amorphous HfF₄, ligand transfer F* + B(CH3)3 → CH3* + BF(CH3)2, which hands CH3 to a top Hf atom (originally bonded to 6 F), in-plane supercell area: 1.39 nm2 by r²SCAN+rVV10 (remark: one site of one small amorphous model) → length of the new C-Hf bond in the product 2.18 Å